[r²SCAN] Cr3Al4 in I4/mmm, (103) surface, ending in half a plane of Cr over Cr and Al: E_surf = 1.9 J/m2
[r²SCAN+rVV10] Sr4Bi2O(001) in #139, outermost layer Sr, subsurface Bi: E_surf = 0.5 J/m2
[r²SCAN] LaAu2(10-11) in #191, outermost layer Au, subsurface La: E_surf = 0.8 J/m2
[r²SCAN] NbMo7(001) in #123, outermost layer half a plane of NbMo, subsurface 2 Mo: E_surf = 3.5 J/m2